DFT results

crystal & case & functional & effective coordination number of As & mean bond length of As [Å] \\
\hline
rock salt Al0.67Sc0.33N with As on 4.17% of the anion sites & stress-free, one quasi-random Al32Sc16N46As2 cell & r2SCAN+rVV10 & 5.7 & 2.398 \\